| compound | space group | system | functional | remark | result |
|---|---|---|---|---|---|
| Si$_{3}$N$_{4}$/Al$_{0.25}$Ga$_{0.75}$N system (polar Al$_{0.25}$Ga$_{0.75}$N orientations) | - | N atom (bonded to 4 Si at 1.82 to 1.99 Å; 4.8 Å from the defect's centre; 3.6 Å into the amorphous Si3N4 from the interface at the metal face (0001) of Al0.25Ga0.75N) at an N vacancy (charge +3; 1.2 Å into the amorphous Si3N4 from the interface at the metal face (0001) of Al0.25Ga0.75N) in a stack | PBEsol ΔSCF on HSE06 geometries | atoms' shifts narrowly missed their lab check; one small model of the interface; includes this model's interface dipole | ΔBE(N 1s) vs. the interior average of defect-free Al$_{0.25}$Ga$_{0.75}$N 2.16 eV; N 1s ΔBE (initial-state part, ref. mean BE inside Al$_{0.25}$Ga$_{0.75}$N without the defect) 1.84 eV; N 1s CLS, final-state term (zero at the mean line inside defect-free Al$_{0.25}$Ga$_{0.75}$N) 0.32 eV |
| amorphous Ga-Zn-O with Ga:Zn = 1:2 | - | O atom (bonded to 1 Ga and 3 Zn; 2.89 Å from the defect) at interstitial H (charge -1; as H on metal; nearest metals Ga at 1.5 Å, Ga at 2.6 Å, Zn at 2.9 Å, Zn at 3.0 Å and Ga at 3.1 Å) | DFT (r2SCAN) | such values missed their lab check; a learned potential made the glass; usually not the lowest form at this charge; includes a lasting rearrangement of the glass | oxygen-17 quadrupolar coupling C_Q 4.85 MHz; asymmetry parameter η of the electric field gradient tensor 0.38 |
| initially bare monoclinic WO$_{3}$ (001) surface at a HBr coverage of 3.7 nm⁻² | - | lateral cell area of 1.08 nm² | rev-vdW-DF2//r²SCAN+rVV10 | - | change in the vacuum level from the unmodified surface, with potentials aligned deep in the slab 0.33 eV |
| Ir | Fm-3m | (110) surface, unreconstructed | LDA on rescaled PBEsol geometries | not checked against measurements | surface formation energy 3.50 J m-2 |
| clean Si(001)-2×1, with its top two layers of Ge | - | reaction SiH3CH3(g) → SiH2CH3* + H* (dissociative adsorption) at the two atoms of one dimer (bare Ge and bare Ge), 2.36 nm² cell | transition-state theory on rev-vdW-DF2//r²SCAN+rVV10 | r2SCAN+rVV10 missed its lab check on barriers; a lower path may exist | log₁₀ of the rate of crossing the barrier from the gas, per free site, in s⁻¹, at p = 1 Torr and T = 400 °C -1.0; log₁₀ of the rate of crossing the barrier from the gas, per free site, in s⁻¹, at p = 1 Torr and T = 600 °C -0.2; log₁₀ of the rate of crossing the barrier from the gas, per free site, in s⁻¹, at p = 1 Torr and T = 800 °C 0.3; log₁₀ of the rate of crossing the barrier from the gas, per free site, in s⁻¹, at p = 1 Torr and T = 1000 °C 0.7; log10 of the surface reaction rate constant in s⁻¹, starting from the adsorbed state, at 400 °C 6.8; log10 of the surface reaction rate constant in s⁻¹, starting from the adsorbed state, at 600 °C 8.0 |
| unpassivated (110) face of rutile-structured SnO$_{2}$ | - | ordered monolayer of the carboxylic acid C3H6O2 (R-COOH → RCOO* + H*, R = ethyl, H* on a surface anion), packing density 4.66 molecules/nm², 2 per supercell | optB88-vdW on rev-vdW-DF2 geometries | this kind of calculation missed its lab check; sensitive to the slab's thickness; such changes were mostly too negative; not every molecule is bonded to the surface; protons moved, so the layer isn't quite the equation's product | coating-induced work function change Δφ from the vacuum level shift under flat-band conditions -2.43 eV |
| MgZnO$_{2}$ (Pmc21) with 12.5% of the Mg sites occupied by Ga (2.6×10²¹ cm⁻³) | - | ordered alloy supercell, periodic charge-neutral doping, pristine r2SCAN lattice constants, SOC not included | LAK on r²SCAN geometries | not checked against measurements | dopant-induced VB edge shift (host-core reference) -0.089 eV; Bloch spectral weight of the VB edge 97 %; Ga character of the VBM 0.4 %; ΔE$_{CBM}$ (doped minus undoped, host cores aligned) -0.289 eV; spectral weight retained by the conduction band edge 96 %; Ga character of the CBM 6.8 % |
| hydrolytic Si–O bond scission of Si(OH)$_{3}$-OH by H$_{3}$O⁺ in aqueous acid | - | etchant 1 mol dm⁻³, 1 additional explicit solvent water, associative mechanism | ωB97M-V/C-PCM//B3LYP-D4 | this method missed its lab check; the change with temperature is unreliable; with so few waters the barrier may be far off | log10 of the Eyring rate constant per bond (s⁻¹) at 80 °C and 1 M etchant 4.5; log10 of the Eyring rate constant per bond (s⁻¹) at 160 °C and 1 M etchant 4.6 |
| single chromium atom on the (0001) face of ruthenium | - | - | transition-state theory on r²SCAN+rVV10 | this method missed its lab check on barriers; functionals disagree on its spin; only a scale, as the barrier is under 3 kT | hop frequency per pathway in the easiest direction at 400 °C 1.6e+11 s⁻¹ |
| an O vacancy near the interface of SiO2 on Ge(001) | - | 0.5 Å into the amorphous SiO2 from interface 1, total charge 0, reaction: Si-Ge + H2 → Si-H + H-Ge | r²SCAN+rVV10 | one path at one site in one model; an end point may not be fully relaxed; may include a change elsewhere in the stack; the path dips below its start; the reactants have a lower arrangement; not checked against measurements | initial-state energy on the reaction path, measured from the bare neutral site and isolated H$_{2}$ 0.85 eV |
| Ga interstitial near the amorphous Al$_{2}$O$_{3}$/amorphous InGaZn$_{4}$O$_{7}$ interface | - | 4.6 Å deep in the amorphous Al$_{2}$O$_{3}$ measured from interface #2, number of O bonds 4 for charge +3 e and 1 for charge +1 e | hybrid DFT (HSE06) | one site in one model; includes a wider rearrangement of the stack; the defect moves or rebonds away from this site; not converged with the cell's size; its depth differs with its charge; this method missed its lab check | effective Hubbard correlation energy U of the defect at charge +2 -2.87 eV |
| beta-Ga$_{2}$O$_{3}$ | - | antimony-on-gallium substitution, charge +1, spin 1/2, on the Ga site with 6 O at a mean 2.00 Å, about Cs symmetry, nucleus: O with 2 Ga at 1.86 to 1.99 Å and 1 Sb at 2.05 Å, 2.05 Å from the atom with the most spin, mean of 2 alike | PBEsol on HSE06 geometries | this charge is never the stable one | a$_{iso}$(¹⁷O) -91.8 MHz; ¹⁷O anisotropic HFCC A$_{aniso}$ (A∥ = A$_{iso}$ + 2A_aniso) -13.4 MHz; nuclear quadrupole coupling constant of ¹⁷O 5.57 MHz; net spin within the atom's Voronoi cell 0.090 electrons |